Si (silicon), arsenic–vacancy pair (E center), charge 0, spin 1/2, about Cs symmetry, nucleus: Si with 4 Si at 2.36 Å, 5.91 Å from the atom with the most spin by HSE06 (remark: the isotropic part lacks core polarization) → isotropic ²⁹Si hyperfine coupling a -11.6 MHz, axial ²⁹Si hyperfine coupling b (A∥ = a + 2b) -1.92 MHz
4H-SiC (P63mc), interstitial W, 4H polytype, charge +1, spin 1/2, about C3v symmetry, nucleus: Si with 4 C at 1.88 to 1.89 Å, 3.67 Å from the atom with the most spin, mean of 3 alike by DD-PBE0 on HSE06 geometries (remark: the isotropic part lacks core polarization) → isotropic ²⁹Si hyperfine coupling a -14.2 MHz, axial ²⁹Si hyperfine coupling b (A∥ = a + 2b) -1.23 MHz
quartz (silica) (P3_221), osmium replacing silicon, charge +1, spin 1/2, about C2 symmetry, nucleus: Si with 4 O at 1.59 to 1.67 Å, 3.15 Å from the atom with the most spin, mean of 2 alike by PBEsol on HSE06 geometries (remark: the isotropic part lacks core polarization) → isotropic ²⁹Si hyperfine coupling a -15.6 MHz, axial ²⁹Si hyperfine coupling b (A∥ = a + 2b) -1.67 MHz
β-silicon nitride, phosphorus replacing silicon adjacent to oxygen replacing nitrogen, charge -1, spin 1/2, on the N site with 3 Si at a mean 1.73 Å, about C1 symmetry, nucleus: Si with 4 N at 1.73 to 1.75 Å, 2.88 Å from the atom with the most spin by r²SCAN on HSE06 geometries (remark: this charge is never the stable one; the isotropic part lacks core polarization) → isotropic ²⁹Si hyperfine coupling a -32.7 MHz, axial ²⁹Si hyperfine coupling b (A∥ = a + 2b) -2.29 MHz
zinc-blende SiGe, fluorine in an interstitial position adjacent to a germanium vacancy, an ordered alloy, charge -1, spin 1, about Cs symmetry, nucleus: Si with 4 Ge at 2.40 to 2.41 Å, 2.41 Å from the atom with the most spin, mean of 2 alike by DD-PBE0 on HSE06 geometries (remark: the isotropic part lacks core polarization) → isotropic ²⁹Si hyperfine coupling a -9.28 MHz, axial ²⁹Si hyperfine coupling b (A∥ = a + 2b) -2.58 MHz
Si2N2O (disilicon dinitride oxide) (Cmc2_1), nitrogen vacancy adjacent to fluorine replacing oxygen, charge +1, spin 1/2, about C1 symmetry, nucleus: Si with 1 O at 1.62 Å and 3 N at 1.71 to 1.72 Å, 2.92 Å from the atom with the most spin by DD-PBE0 on HSE06 geometries (remark: this charge is never the stable one; the isotropic part lacks core polarization) → isotropic ²⁹Si hyperfine coupling a -19.5 MHz, axial ²⁹Si hyperfine coupling b (A∥ = a + 2b) -1.81 MHz